Formula & Case & Theory & Remark & Result \\
\hline
(CH3)2NNH2(ad) on a Ru(0001) slab preloaded with 2.5 acac ligands per nm² & 1.59 nm² cell, acac: acetylacetonate & rev-vdW-DF2 & this method missed its lab check on clean surfaces & adsorbate binding energy (negative = attractive) -1.03 eV \\
H$_2$O$_2$(ads) on Ir(111) precovered with cyclopentadienyl (Cp) groups at 1.9 per nm² & simulation cell of 1.61 nm² in the surface plane & r2SCAN+rVV10//rev-vdW-DF2 & the same calculation in rev-vdW-DF2 missed its lab check on clean surfaces; the layer has a lower arrangement that the search missed & adsorbate binding energy (negative = attractive) -0.86 eV \\
adsorbed HCHO on Mo(110) with preadsorbed F at 10.7 atoms/nm² & simulation cell of 1.12 nm² in the surface plane & optB88-vdW//rev-vdW-DF2 & the same calculation in rev-vdW-DF2 missed its lab check on clean surfaces; the layer rearranges into a higher form than its reference, and a lower one may exist; the layer has a lower arrangement that the search missed & adsorbate binding energy (negative = attractive) -1.98 eV; change in E$_{ads}$ with respect to the pristine surface (positive = less strongly bound) 0.35 eV \\